Calculated properties

| crystal | symmetry | functional | result |
|---|---|---|---|
| triclinic CdAl₂SeTe₃ | P1 | r²SCAN | G_H 18.13 GPa; polycrystalline Young's modulus (Hill) 45.75 GPa; Poisson's ratio (Voigt–Reuss–Hill average) 0.262; longitudinal wave speed c_L in a polycrystal 3.437 km/s; S-wave velocity of the polycrystalline material 1.952 km/s |
| orthorhombic LuAuOS | Cmme | GGA-PBEsol | G_H 35.85 GPa; polycrystalline Young's modulus (Hill) 96.05 GPa; Poisson's ratio (Voigt–Reuss–Hill average) 0.340; longitudinal wave speed c_L in a polycrystal 3.748 km/s; S-wave velocity of the polycrystalline material 1.847 km/s; Debye temperature Θ_D from the average sound velocity 242.1 K |
| monoclinic Ag₂FeInO₄ | C2/m | MACE-MPA-0 (machine-learned potential) | G_H 36.84 GPa; polycrystalline Young's modulus (Hill) 99.88 GPa; highest Gamma-point phonon wavenumber of the calculated cell 567.8 1/cm; Poisson's ratio (Voigt–Reuss–Hill average) 0.356; longitudinal wave speed c_L in a polycrystal 4.990 km/s; S-wave velocity of the polycrystalline material 2.362 km/s |
| rhombohedral ordered Ge₀.₉Si₀.₁ | R3m | PET-OMat-S (machine-learned potential) | G_H 44.24 GPa; polycrystalline Young's modulus (Hill) 105.7 GPa; C11 123.3 GPa; C12 28.98 GPa; C13 21.04 GPa; C33 131.2 GPa |